First-principles data

[PBE0-D3(BJ)/SMD//B3LYP-D4] the aqueous cleavage of the Ga-N bond of GaCl2(H2O)-NHGa(OH)2(H2O) (a cluster model of GaN) by water, 3 further explicit waters, in pure water, hydrolysis (remark: this method missed its lab check; includes the metal's uptake of water; the metal may hold too few waters; forms with a further bridge, which can be much lower, were left out): ΔG(separated reactants → reactant complex) at 25 °C = -4.0 kJ mol⁻¹, ΔG_TS relative to the free reactants for Ga–N bond scission at 25 °C = 49.3 kJ mol⁻¹, G(product complex) − G(separated reactants) at 25 °C = -28.7 kJ mol⁻¹